First-principles data

Q: What does EV93 give for rhombohedral MgIn2HfO6 [R3, rhombohedral] (ε_[11-20] = -1.5%, uniaxial)?
A: The computed band gap is 3.16 eV.

Task: estimate the PET-MAD-S 1.6 (machine-learned potential) result for tetragonal In4N2PAs [P-42m, tetragonal].
Answer: volume 20.7 Å³/atom

Q: What does HISS give for La2Al3Ge [Pmm2] (remark: doubtful)?
A: The density of states within about 0.2 eV of the Fermi level is 0.308 states/eV per atom.

Task: estimate the r2SCAN result for triclinic In2AlGaSe4 [P1, triclinic] (biaxial ε∥ = +1.6%, (001) plane).
Answer: energy relative to the unstrained cell 2.135 meV/atom and mean in-plane stress, positive in tension 0.782 GPa

Task: estimate the r2SCAN result for tetragonal SrZn2P4 [I4/mmm, tetragonal].
Answer: volume 20.7 Å³/atom

Task: estimate the HSE06 result for monoclinic In4S4TeSe [C2/m, monoclinic].
Answer: lowest optical phonon at the zone centre (negative if imaginary) -87.39 cm⁻¹

Task: estimate the optPBE-vdW result for KAlPH [P63mc].
Answer: volume 20.6 Å³/atom

Q: What does r2SCAN give for orthorhombic Au3PSe4 [Pmn2_1, orthorhombic] (remark: doubtful)?
A: The hole mass (harmonic mean over directions) is 0.638 m_e.

Task: estimate the LDA result for cubic Rb2HgTe [Fm-3m, cubic].
Answer: formation energy -0.74 eV/atom

Q: What does r2SCAN give for hexagonal TiNiGa [P-62m, hexagonal] (biaxial ε∥ = +1%, (10-10) plane)?
A: The density of states within about 0.2 eV of the Fermi level is 0.576 states/eV per atom, the energy relative to the unstrained cell is 2.301 meV/atom and the mean in-plane stress, positive in tension is 2.537 GPa.

Task: estimate the HSE06 result for Sr2Zn2BiSbF2 [P4mm] (remark: doubtful: the cell is unstable against strain in DFT).
Answer: elastic constant C44 8.67 GPa, Poisson's ratio (Hill average) 0.343, longitudinal speed of sound in a polycrystal 3.320 km/s, transverse speed of sound in a polycrystal 1.625 km/s and elastic Debye temperature 192.2 K

Task: estimate the r2SCAN result for tetragonal ScZrGa [P4/nmm, tetragonal].
Answer: resistivity times mean free path, ρλ (along c) 51.20 10⁻¹⁶ Ω m²

Task: estimate the PBEsol result for orthorhombic Zr2Zn3Al [Pmm2, orthorhombic].
Answer: lowest optical phonon at the zone centre (negative if imaginary) 99.20 cm⁻¹

Q: What does HSE06 give for BeCd3SeTe3 [P3m1]?
A: The computed smallest direct gap is 1.434 eV.

Q: What does PBEsol give for SrZnGa [P63/mmc]?
A: The volume is 24.0 Å³/atom.

Task: estimate the mBEEF result for tetragonal lanthanum fluoride selenide.
Answer: hole mass (harmonic mean over directions) 0.543 m_e